Simulation summary

CsAuO2 (Cmcm, no. 63); G0W0@r²SCAN (with r²SCAN's spin-orbit coupling added); calculated G0W0+SOC direct band gap: 4.41 eV; calculated Eg,dir − Eg (G0W0+SOC): 0.35 eV